Calculated properties

| Compound | Space group | Case | Theory | Remark | Result |
|---|---|---|---|---|---|
| SrLu2Se4 | #227 | - | HSE06 | - | calculated band gap 3.29 eV |
| Sn2Si2CGe3 | #38 | at 4 GPa | PBEsol | - | density of states N(E) averaged over approximately E_F ± 0.2 eV 0.171 states/eV per atom |
| AgGeBi | #156 | - | r²SCAN | doubtful: the cell's symmetry or starting geometry may have kept it from a lower structure | heat of formation 0.33 eV per atom |
| Ti5MoAl2C4 | #164 | - | r²SCAN+rVV10 | - | calculated band gap 0.00 eV |